First-principles data

The reaction O-SiCl3* + N2H4 → O-SiCl2(NHNH2)* + HCl (co-reactant's ligand exchange; following O-H* + SiCl4 → O-SiCl3* + HCl; the grafted Si is bonded to one O of the surface) on OH-terminated α-cristobalite SiO2(101) with 4.9 OH nm⁻² as single silanols (1.63 nm² cell) was studied in transition-state theory on RPBE//r2SCAN+rVV10 (remark: r2SCAN+rVV10 missed its lab check on barriers; a lower path may exist), where its lg(r/s⁻¹) per vacant site for reaction from the gas phase at 200 °C and 1 Torr equals -2.0, its lg(r/s⁻¹) per vacant site for reaction from the gas phase at 300 °C and 1 Torr equals -1.5, its lg(r/s⁻¹) per vacant site for reaction from the gas phase at 400 °C and 1 Torr equals -1.2, its log_10 k(100 °C) for barrier crossing by the adsorbed reactant (k in s⁻¹) equals 3.6, its log_10 k(200 °C) for barrier crossing by the adsorbed reactant (k in s⁻¹) equals 5.4 and its log_10 k(300 °C) for barrier crossing by the adsorbed reactant (k in s⁻¹) equals 6.5.
Within transition-state theory on rev-vdW-DF2//r2SCAN+rVV10, the reaction N-H* + TiBr4 → N-TiBr3* + HBr (first ligand exchange) on TiN(111) where the next N layer is entirely NH (0.93 nm² cell) (remark: r2SCAN+rVV10 missed its lab check on barriers; a higher saddle may lie on the way; a lower path may exist) is found to have a base-10 logarithm of the rate constant (s⁻¹) at 400 °C, with the adsorbed state as the initial state of 4.4.
Within r2SCAN meta-GGA, Si at the Σ3 (110) twist grain boundary in bcc W (one solute atom per 0.85 nm²) (remark: only its sign was checked against measurements) is found to have a ΔW_sep per solute atom (Rice-Wang), solute at the most stable site of either fracture surface, negative for embrittlement of -1.33 eV and a change in the Griffith work of interfacial separation due to the solute (most stable site on either fracture surface) of -0.25 J/m2.
Within HSE06 hybrid DFT, a defect pair of a gallium antisite on the arsenic site and a nitrogen substitutional on arsenic in zinc-blende GaAs (charge 0, spin 1, about Cs symmetry, nucleus: Ga with 3 As at 2.44 to 2.45 Å and 1 Ga at 2.59 Å, 2.59 Å from the atom with the most spin, mean of 2 alike) (remark: the ground state is unsure; the isotropic part lacks core polarization) is found to have a ⁶⁹Ga isotropic hyperfine coupling of 170 MHz and a Ga-69 dipolar hyperfine constant A_dip (A∥ = A_iso + 2A_dip) of 36.2 MHz.
Within binary-encounter-Bethe (BEB) theory on G0W0 levels//ωB97X-D3(BJ), gaseous Si(NH3) (name: amminesilicon) (remark: not checked against measurements) is found to have a total EI cross section (8 eV) of 0.934 Å², a total EI cross section (10 eV) of 2.12 Å², a total EI cross section (12 eV) of 3.23 Å², a total EI cross section (15 eV) of 4.55 Å², a total EI cross section (20 eV) of 6.13 Å² and a total EI cross section (30 eV) of 7.91 Å².
an O vacancy with added 2 H near the interface of SiO2 on Si(001) (model 3) (0.3 Å into the Si from interface 1) was studied in HISS (remark: one site in one model; a metastable level in HSE06; the same calculation in HSE06 missed its lab check), where its Fermi energy relative to the Si VBM at which charge states +2 and +1 are equally stable equals 0.30 eV.
Within r2SCAN meta-GGA, W substituting for Al at the RuAl(110)/N-terminated TiN(111) coincidence interface (one solute atom per 1.64 nm², matched at 13:21 surface cells, rotated by 11.3°, TiN strained by 1.7% and -1.2%) (remark: not checked against measurements; an idealized interface, with no sites tried inside the TiN; the host has moments that may be an artifact) is found to have a free-surface segregation energy from a substitutional site in bulk RuAl (negative if bound), solute on the RuAl fracture surface of -0.05 eV.
Within HSE06 hybrid DFT, Ni on Si's site near the interface of pseudomorphic Si0.75Ge0.25 on Si(001) (2.1 Å into the Si0.75Ge0.25 from interface 1, at a site bonded to 4 Si) (remark: one site in one model) is found to have a net spin magnetic moment in charge state 0 of 0.00 μB, a minimum bond length at the Ni atom (Ni–Si bond), charge state 0 of 2.241 angstrom and an IAO charge of the Ni atom, charge state 0 of 0.37 e.